* wurtzite-derived Zn2PN3, hole carriers: PBEsol on HSE06 bands (remark: Along at least one direction, the mobility isn't converged) effective density of states at 300 K 4.8 ×10¹⁹ per cm³, modelled Seebeck coefficient at 1e18 per cm3 at 300 K 500 μV/K, modelled highest power factor at 300 K 15 μW/(cm K²), electronic permittivity 4.80, static permittivity 10.4, highest phonon energy 137 meV
* 3R-WS2 (No. 160), hole carriers: PBEsol on HSE06 bands (remark: The mobility isn't shown to be converged with the carriers' mesh of wavevectors) effective density of states at 300 K 1.2 ×10¹⁹ per cm³, modelled Seebeck coefficient at 1e18 per cm3 at 300 K 390 μV/K, modelled highest power factor at 300 K 31 μW/(cm K²), electronic permittivity 10.0, static permittivity 10.0
* rhombohedral YOF (No. 166), electron carriers: PBEsol on HSE06 bands (remark: Along at least one direction, the mobility isn't converged; The power factor isn't converged with the carriers' mesh of wavevectors) effective density of states at 300 K 30 ×10¹⁹ per cm³, modelled Seebeck coefficient at 1e18 per cm3 at 300 K -620 μV/K, modelled highest power factor at 300 K 7.3 μW/(cm K²), electronic permittivity 3.10, static permittivity 13.3, highest phonon energy 75 meV
* 3R-MoSe2 (R3m), holes: PBEsol on HSE06 bands (remark: The mobility isn't shown to be converged with the carriers' mesh of wavevectors) effective density of states at 300 K 2.0 ×10¹⁹ per cm³, modelled Seebeck coefficient at 1e18 per cm3 at 300 K 430 μV/K, modelled highest power factor at 300 K 18 μW/(cm K²), electronic permittivity 12.0, static permittivity 12.4, highest phonon energy 43 meV
* HfO2 (P42/nmc), holes: PBEsol on HSE06 bands with spin–orbit coupling (remark: The mobility isn't shown to be converged with the carriers' mesh of wavevectors; Its two meshes differ by a factor of 1.5 or more, so the mobility and what follows from it may be far off; At their thermal speed the carriers would travel less than 0.5 nm between collisions, so transport in bands, which the calculation assumes, doesn't hold) effective density of states at 300 K 29 ×10¹⁹ per cm³, modelled Seebeck coefficient at 1e18 per cm3 at 300 K 710 μV/K, modelled highest power factor at 300 K 12 μW/(cm K²), electronic permittivity 4.40, highest phonon energy 91 meV
* 2H-WTe2, electron carriers: PBEsol on HSE06 bands with spin–orbit coupling (remark: Along at least one direction, the mobility isn't converged) effective density of states at 300 K 5.0 ×10¹⁹ per cm³, modelled Seebeck coefficient at 1e18 per cm3 at 300 K -480 μV/K, modelled highest power factor at 300 K 24 μW/(cm K²), electronic permittivity 13.9, static permittivity 14.7, highest phonon energy 30 meV
* rhombohedral MoS2, electron carriers: PBEsol on HSE06 bands with spin–orbit coupling (remark: The mobility isn't shown to be converged with the carriers' mesh of wavevectors; Its two meshes differ by a factor of 1.5 or more, so the mobility and what follows from it may be far off; The power factor isn't converged with the carriers' mesh of wavevectors) effective density of states at 300 K 11 ×10¹⁹ per cm³, modelled Seebeck coefficient at 1e18 per cm3 at 300 K -560 μV/K, modelled highest power factor at 300 K 84 μW/(cm K²), electronic permittivity 11.0, static permittivity 11.1